Calculated properties

When HfVSe2Te2 (space group Cm) is calculated with HSE06+D3(BJ), the calculated bandgap is 0.0 eV.
When chloranil (C6Cl4O2) is calculated with r²SCAN+rVV10, the calculated bandgap is 1.5 eV.
We ran evGW0@PBEsol on CsBiTe2 (space group R3m) and found that its calculated bandgap is 1.7 eV.
When PbZrO3 (space group R-3c) is calculated with HSE12s, the calculated bandgap is 3.9 eV.
When SnTa2S2Se4 (space group P3m1) is calculated with TM, the calculated bandgap is 0.0 eV.
We ran HSE06 on Ba2RuPbS6 (space group P4/mmm) (at a pressure of 2 GPa) and found that its calculated bandgap is 0.0 eV.
We ran evGW0@r²SCAN on InAlAs2 (space group P3m1) and found that its calculated bandgap is 1.6 eV.
When Rb2Sc2P2S (space group I4/mmm) is calculated with PBEsol, the calculated bandgap is 0.0 eV.
When ZnHg6Te7 (space group R3m) is calculated with PBEsol, the calculated bandgap is 0.0 eV.
We ran HSE06+D3 on BrI (space group Cmcm) (-3% biaxial strain in the (001) plane) and found that its calculated bandgap is 2.2 eV.
When NbPd (space group P4/nmm) is calculated with HISS, the calculated bandgap is 0.0 eV.
We ran r²SCANh on 24R-SiC (space group R3m) and found that its calculated bandgap is 2.7 eV. Experimentally, SiC (R3m) has a band gap of 2.73 eV (24R, 8 K, exciton energy gap).